First-principles data

Ir substituting for V in tetragonal LaVO4 in I41/amd (1 in 6) was studied in DD-r2SCANH, where its theoretical gap between the highest occupied and lowest unoccupied levels equals 2.801 eV.

A neutral Te vacancy in a sheet of Mo2Se3Te (36-atom cell) was studied in vdW-DF2 (remark: doubtful), where its electron affinity χ equals 4.79 eV.

Silicon incorporated on the gallium sublattice (SiGa) (site 3 of 3) in Ga₅AlP₆ in P4̄m2 (1/20 substitution) was studied in r2SCAN+D3(BJ) (remark: doubtful), where its M_tot per cell equals 0.469 μB and its highest spin magnetic moment among all atomic sites equals 0.055 μB.

Within PET-MAD-S 1.6 (machine-learned potential), Na substituting for Zr (9-fold site) in Zr3Ga5 in Cmcm (1 in 12) is found to have a ΔE_sub of 2.02 eV.

Pd₄Te in P4̄2₁c was studied in SevenNet-l3i5 (machine-learned potential), where its incompressibility equals 118 GPa.

Within r²SCAN, a neutral hydrogen interstitial defect (Hᵢ) in Sr₃Si₅ in P31m (24-atom simulation cell, with respect to the elemental phases) is found to have an energy of formation of 0.11 eV.

AlTa₂W₅ in Pm was studied in LAK (remark: doubtful: it includes the strain energy of another functional's geometry), where its E_f equals -0.01 eV per atom.

Lithium incorporated on the iridium sublattice (LiIr) in IrSn in P3̄m1 (1/18 substitution) was studied in GGA-PBEsol, where its electronic density of states near the Fermi level (within about 0.4 eV) equals 0.434 states/eV per atom.

Within r²SCAN, HfTiSi in Pnma is found to have an a of 6.846 angstrom, a length of lattice vector b of 3.719 angstrom, a c lattice constant of 8.108 angstrom, a density ρ of 8.188 g cm⁻³, a mean nearest-neighbour (NN) spacing of 2.636 angstrom and a shortest interatomic distance of 2.572 angstrom.

MgCd5S2Te4 in P3m1 was studied in r²SCAN, where its a equals 4.468 angstrom and its c lattice constant equals 21.84 angstrom.

Within r2SCAN+SOC, SrHN (110) in I4mm (7.9 Å thin film) (remark: doubtful: this method may have relaxed the cell to another structure than the given one) is found to have an E_vac − E_VBM of 2.44 eV.

Within vdW-DF3-opt1, Sb substituting for Bi in YSc2CBi in P2/m (1 in 6) is found to have an electronic density of states near the Fermi level (within about 0.4 eV) of 0.775 states/eV per atom.

ZrNbN (110) in P4/nmm (9.3 Å thin film) was studied in HSE, where its electronic density of states near the Fermi level (within about 0.2 eV) equals 0.390 states/eV per atom.

half-Heusler TiNiGe in F-43m was studied in HSE, where its Hill-averaged shear modulus G_H equals 94.85 GPa, its E_Hill equals 238.6 GPa, its elastic stiffness c11 equals 270.0 GPa, its elastic stiffness c12 equals 111.5 GPa, its elastic stiffness c44 equals 107.0 GPa and its VRH Poisson's ratio equals 0.258.

Within HSE, germanium incorporated on the silicon sublattice (GeSi) in cerium disilicide in I4₁/amd (1/20 substitution) is found to have an electronic density of states near the Fermi level (within about 0.4 eV) of 0.959 states/eV per atom.

The (100) surface of HfTi2Si2 in P4/mbm (3.4 Å film) was studied in HSE12s (remark: doubtful: it includes the strain energy of another functional's geometry), where its E_surf equals 2.66 J/m^2.

Within HSE, CsCl₂ (010) in C2/m (4.7 Å thin film) is found to have an E_vac − E_VBM of 6.84 eV.

Within r²SCAN, B2 CoFe in Pm-3m is found to have an a of 2.835 angstrom. Measurements on it find a = 2.855 Å (CsCl type (B2)).

Within HSE, neutral boron on the gallium site (BGa) in YRu₂Ga₂B in P4/mmm (24-atom simulation cell, with respect to the elemental phases) (remark: doubtful: it includes the strain energy of another functional's geometry) is found to have an energy of formation of 1.26 eV.

Within GGA-PBEsol, barium incorporated on the calcium sublattice (BaCa) (next to 4 As and 6 Pt) in CaPtAs in Pmc2₁ (1/8 substitution) is found to have a ΔE_sub of 0.54 eV.

A sheet of WMoS3Se in Pmc21 (2 layers) was studied in rVV10, where its cleavage energy E_cl equals 0.49 J/m^2.

Within LDA, Sb substituting for S in SO3 in P21/c (12.5% Sb) is found to have a M_tot per cell of 1 μB and a highest spin magnetic moment among all atomic sites of 0.516 μB.

C substituting for B in Sc2Rh5B2Si in P4/mbm (1 in 8) was studied in HSE, where its electronic density of states near the Fermi level (within about 0.4 eV) equals 0.180 states/eV per atom.

The (110) surface of Ru2Pt2NiAl5 in P4/mmm (4.3 Å film) was studied in MACE-MPA-0 (machine-learned potential), where its E_surf equals 1.68 J/m^2.

The (100) surface of TiVAl2 in I4/mmm (11.6 Å film) was studied in PET-OMat-S (machine-learned potential), where its E_surf equals 1.68 J/m^2.

A neutral missing lead atom (VPb) (site 1 of 4) in Pb₇S₂Se₅ in C2/m (42-atom simulation cell, with respect to the elemental phases) was studied in HSE (remark: doubtful: it includes the strain energy of another functional's geometry), where its energy of formation equals 2.55 eV.

Mn substituting for Nb in Ba2LaNbO6 in C2/m (1 in 4) was studied in HSE (remark: doubtful: it includes the strain energy of another functional's geometry), where its ΔE_sub equals 7.07 eV.

FeCo₅Ni₂ in I4/mmm was studied in GGA-PBEsol, where its wavenumber of the lowest-lying optical phonon at the Brillouin zone centre (negative if imaginary) equals 155.2 1/cm.

Within rVV10, a sheet of ErSCl in Pmmn (2 layers) (remark: doubtful: the run may have ended in a false, metastable or unconverged electronic or spin state) is found to have a cleavage energy E_cl of 0.81 J/m^2.

Platinum incorporated on the sulfur sublattice (PtS) (site 1 of 3) in titanium trisulfide in P2₁/m (1/24 substitution) was studied in DD-PBE0, where its theoretical largest energy gap near the Fermi level equals 0.959 eV and its theoretical gap between the highest occupied and lowest unoccupied levels equals 0.959 eV. As measured, undoped TiS3 (P21/m) has a band gap of 1.3 eV.

Within r2SCAN+D3(BJ), a neutral missing tellurium atom (VTe) in Na₂SiTeO₆ in R3 (40-atom simulation cell) is found to have a M_tot per cell of 6 μB and a highest spin magnetic moment among all atomic sites of 0.740 μB.

In substituting for Hg in CdHgZnS3 in P21 (1 in 6) was studied in HSE (remark: doubtful: it includes the strain energy of another functional's geometry), where its ΔE_sub equals 0.19 eV.